Computed values

At the DFT (r2SCAN) level, an O atom (bonded to 3 In; 3.09 Å from the defect) at interstitial H (charge +1; as a hydroxyl; nearest metals Ga at 2.3 Å, Ga at 2.4 Å, In at 2.5 Å, Ga at 3.0 Å and In at 3.0 Å) in amorphous indium-gallium oxide (1:2 In:Ga) (remark: such values missed their lab check; a learned potential made the glass) shows a quadrupole coupling C_Q of ¹⁷O of 5.04 MHz and a field-gradient asymmetry η of 0.17. According to HSE06 on r²SCAN geometries, an O atom (bonded to 2 In and 1 Ga; 3.33 Å from the defect) at an O vacancy holding two H (charge 0; as two H on metals; the missing O was bonded to 3 In; nearest metals In at 2.1 Å, In at 2.2 Å, In at 2.2 Å, In at 3.0 Å and In at 3.4 Å) in amorphous oxide with a metal composition of In:Ga:Zn = 4:1:1 (remark: such values missed their lab check; a learned potential made the glass) has a quadrupole coupling C_Q of ¹⁷O of 6.19 MHz. According to HSE06 on r²SCAN geometries, an O atom (bonded to 1 In and 2 Ga at 1.80 to 2.20 Å) in amorphous oxide with a metal composition of In:Ga:Zn = 2:3:1 (undefected host, quenched structure no. 8) (remark: such values missed their lab check; a learned potential made the glass) has a quadrupole coupling C_Q of ¹⁷O of 5.61 MHz. At the DFT (r2SCAN) level, an O atom (bonded to 4 Zn; 3.57 Å from the defect) at an O vacancy (charge +2; the missing O was bonded to 1 In and 2 Zn; nearest metals In at 2.1 Å, Zn at 2.3 Å, Zn at 2.4 Å, Zn at 3.1 Å and Zn at 3.1 Å) in amorphous indium-zinc oxide (1:5 In:Zn) (remark: such values missed their lab check; a learned potential made the glass) shows a quadrupole coupling C_Q of ¹⁷O of -2.49 MHz and a field-gradient asymmetry η of 0.48. According to DFT (r2SCAN), an O atom (bonded to 2 Ga and 1 Zn; 2.65 Å from the defect) at an O vacancy (charge 0; the missing O was bonded to 2 Ga and 2 Zn; nearest metals Ga at 1.3 Å, Zn at 1.8 Å, Zn at 2.0 Å, Ga at 2.4 Å and Ga at 3.2 Å) in amorphous oxide with a metal composition of In:Ga:Zn = 1:2:1 (remark: such values missed their lab check; a learned potential made the glass; includes a lasting rearrangement of the glass) has a quadrupole coupling C_Q of ¹⁷O of 5.69 MHz and a field-gradient asymmetry η of 0.51. According to HSE06 on r²SCAN geometries, an O atom (bonded to 3 In; 3.00 Å from the defect) at an O vacancy with one H 3.7 Å away (charge -1; as H on metal; the missing O was bonded to 2 In and 1 Ga; the metals nearest to the vacant site are In at 2.0 Å, In at 2.0 Å, In at 3.4 Å, In at 3.4 Å and In at 3.5 Å) in amorphous In-Ga oxide (In:Ga = 3:1) (remark: such values missed their lab check; a learned potential made the glass; metals trap two of the electrons, and in HSE06 such forms are almost never as stable as charge +1) has a quadrupole coupling C_Q of ¹⁷O of 4.23 MHz. According to HSE06 on r²SCAN geometries, an O atom (bonded to 2 In and 1 Ga at 1.85 to 2.14 Å) in amorphous oxide with a metal composition of In:Ga:Zn = 3:1:1 (undefected host, quenched structure no. 5) (remark: such values missed their lab check; a learned potential made the glass) has a quadrupole coupling C_Q of ¹⁷O of 5.36 MHz. According to HSE06 on r²SCAN geometries, an O atom (bonded to 3 In and 1 Ga at 1.88 to 2.36 Å) (the lower in coupling of 2 such) in amorphous In-Ga oxide (In:Ga = 1:1) (defect-free, quenched sample 7) (remark: such values missed their lab check; a learned potential made the glass) has a quadrupole coupling C_Q of ¹⁷O of -2.34 MHz.